Simulation summary

| Compound | Symmetry | Case | Functional | Remark | Result |
|---|---|---|---|---|---|
| InAl2 | P-3m1 | -2% biaxial strain in the (0001) plane | PET-MAD-S 1.6 (machine-learned potential) | - | lowest optical phonon at the zone centre (negative if imaginary) 45.00 cm⁻¹ |
| HfMo3N2 | P4mm, #99 | - | PET-OMat-S (machine-learned potential) | - | lowest optical phonon at the zone centre (negative if imaginary) 105.4 cm⁻¹ |
| C6H12N2O4Sn | C2/c, #15 | - | rVV10 | - | lowest optical phonon at the zone centre (negative if imaginary) 30.77 cm⁻¹ |
| Li2ZnTi3O8 | P213, #198 | (001) in-plane biaxial strain of -1.6% | PBEsol | - | lowest optical phonon at the zone centre (negative if imaginary) 95.36 cm⁻¹; mean electronic relative permittivity 5.016; long-wavelength refractive index (mean over directions) 2.240 |
| Na2Li2CaBi2 | R-3m, #166 | - | vdW-DF-C09 | - | lowest optical phonon at the zone centre (negative if imaginary) 53.24 cm⁻¹ |
| Ag7Ni3 | C2/m, #12 | - | PET-OMat-S (machine-learned potential) | - | lowest optical phonon at the zone centre (negative if imaginary) 43.22 cm⁻¹ |
| Ni2Te3 | R-3 | - | MACE-MPA-0 (machine-learned potential) | - | lowest optical phonon at the zone centre (negative if imaginary) 73.21 cm⁻¹ |
| AuAgCu2In2 | P3m1, #156 | - | PET-OMat-S (machine-learned potential) | - | lowest optical phonon at the zone centre (negative if imaginary) 36.32 cm⁻¹ |
| Co4PdCu | P-6 | - | PET-OMat-S (machine-learned potential) | - | lowest optical phonon at the zone centre (negative if imaginary) 135.7 cm⁻¹ |
| Sc5Sb3S | P63/mcm | - | PET-OMAD-S (machine-learned potential) | - | lowest optical phonon at the zone centre (negative if imaginary) 81.54 cm⁻¹ |
| Y3Li4Ge4 | Immm, #71 | - | PBEsol | - | lowest optical phonon at the zone centre (negative if imaginary) 72.59 cm⁻¹ |
| AuCo2Sn2 | Pmma, #51 | - | MACE-MPA-0 (machine-learned potential) | - | lowest optical phonon at the zone centre (negative if imaginary) 46.09 cm⁻¹ |
| ScPdSn2 | P4/nmm, #129 | - | r2SCAN | - | lowest optical phonon at the zone centre (negative if imaginary) 40.32 cm⁻¹ |
| LiCd2GaTe4 | I-4, #82 | - | MACE-MPA-0 (machine-learned potential) | - | lowest optical phonon at the zone centre (negative if imaginary) 42.10 cm⁻¹ |
| InCuO | P21/m, #11 | - | SevenNet-0 (machine-learned potential) | doubtful: it relaxed to a cell whose proportions differ from the given one's by over 8% | lowest optical phonon at the zone centre (negative if imaginary) -62.33 cm⁻¹ |
| Au2AgPd2Zn2 | C2/m, #12 | - | PBEsol | - | lowest optical phonon at the zone centre (negative if imaginary) 68.25 cm⁻¹ |
| FeW3 | Fm-3m | - | LDA | - | lowest optical phonon at the zone centre (negative if imaginary) 157.5 cm⁻¹ |
| thorium(IV) sulfide | P4/nmm, #129 | - | PET-OMat-S (machine-learned potential) | - | lowest optical phonon at the zone centre (negative if imaginary) 46.90 cm⁻¹ |
| Cd3Be2Te5 | Imm2, #44 | - | PBEsol | - | lowest optical phonon at the zone centre (negative if imaginary) 25.83 cm⁻¹; mean electronic relative permittivity 8.447; long-wavelength refractive index (mean over directions) 2.906 |
| AgAlSnS4 | C2 | - | PET-OMAD-S (machine-learned potential) | - | lowest optical phonon at the zone centre (negative if imaginary) 34.42 cm⁻¹ |
| Sn2Si4C3Ge3 | Pmm2 | - | MACE-MPA-0 (machine-learned potential) | - | lowest optical phonon at the zone centre (negative if imaginary) 64.99 cm⁻¹ |
| Zn3PdGa2Al3 | P-62m, #189 | - | PET-MAD-S 1.6 (machine-learned potential) | - | lowest optical phonon at the zone centre (negative if imaginary) 64.15 cm⁻¹ |
| Ru4Co2NiAl7 | C2/m, #12 | - | PBEsol | - | lowest optical phonon at the zone centre (negative if imaginary) 135.1 cm⁻¹ |
| PdAuIn4 | P4/mmm, #123 | - | HSE06 | - | lowest optical phonon at the zone centre (negative if imaginary) 68.26 cm⁻¹ |